DFT results

[EAM (force field)] Ti₃TaAl₈ (Imm2, #44), -2% biaxial strain in the (010) plane (remark: doubtful: it relaxed to a cell whose proportions differ from the given one's by over 8%): E_strained − E_unstrained = 2.760 meV atom⁻¹, avg. in-plane stress (+ = tension) = -1.381 GPa
[rev-vdW-DF2] lead monoxide (Cmce, #64): hole effective mass m_h* harmonically averaged over directions = 2.674 m0